a (001) superlattice of perovskite SrTiO3 and BaZrO3, 2 and 2 cation planes in turn, stress-free, space group Pc; r2SCAN+rVV10 (remark: not checked against measurements); relative contribution of O orbitals to the VB edge: 0.98; normalised weight w_Ti at the conduction band edge: 0.83; normalised weight w_O at the conduction band edge: 0.13
anatase TiO2 with 1 Zn for Ti and 1 interstitial Zn in 8 formula units, lowest arrangement found, stress-free, space group P1; r2SCAN+rVV10 (remark: not checked against measurements); relative contribution of O orbitals to the VB edge: 0.91; relative contribution of Zn orbitals to the VB edge: 0.05; normalised weight w_Ti at the conduction band edge: 0.94; normalised weight w_O at the conduction band edge: 0.05